DFT results

r2SCAN ΔSCF on r2SCAN+rVV10 geometries run on clean Ru(0001), surface Ru atom (bonded to 9 Ru, and to O of the adsorbate; 0.1 Å above the adsorbate-free surface's top heavy atom; one of 3 alike) beside the adsorbed product of the step RuO4 → RuO3* + O*, surface coverage 0.99 nm⁻² (remark: its lab check passed, but had no case like this; the product may have lower forms) finished: Ru 3d5/2 binding energy (referenced to the Fermi level, calibrated to one measured line) = 280.05 eV, ΔBE(Ru 3d5/2) vs. the substrate peak = 0.05 eV, Ru 3d5/2 BE shift from the substrate line (initial-state part only) = 0.13 eV, final-state contribution to the Ru 3d5/2 core-level shift relative to the substrate peak = -0.08 eV
RPBE ΔSCF on r2SCAN+rVV10 geometries run on clean RuAl(110) surface, surface Ru atom (bonded to H, 6 Al and 4 Ru, and to Ge of the adsorbate; 0.1 Å above the adsorbate-free surface's top heavy atom; one of 2 alike) beside reacted GeH4 (split into GeH2 (on Ru) and 2 × H (on Ru)), surface coverage 1.00 nm⁻² (remark: its lab check passed, but had no case like this; its calibration, in a metal, may not carry over; other products may be lower) finished: Ru 3d5/2 binding energy (referenced to the Fermi level, calibrated to one measured line) = 278.92 eV